## SrNbV$_{2}$O$_{8}$ (space group P$\bar{3}$m1, trigonal)
r2SCAN+U results
enthalpy of formation: -2.75 eV per atom

## Ba$_{3}$In$_{2}$F$_{12}$ (space group P4/mbm, tetragonal)
r2SCAN results
2p-projected electron count per F site in the occupied bands: 5.7
band center ε_2p − E$_{VBM}$ of occupied F states: -1.40 eV

## Pd$_{2}$CuAu$_{6}$ (space group C2/m, monoclinic)
r2SCAN results
mean imaginary part of the interband dielectric function from 800 to 2500 nm: 26

## Cu3Ga7Se12 (space group Cm)
r2SCAN results
3d-projected electron count per Cu site in the occupied bands: 9.8
occupied Cu 3d band center relative to the Fermi level: -2.37 eV
4s-projected electron count per Ga site in the occupied bands: 1.1
occupied Ga 4s band center relative to the Fermi level: -8.48 eV
4p-projected electron count per Ga site in the occupied bands: 1.7
4p-projected electron count per Se site in the occupied bands: 4.5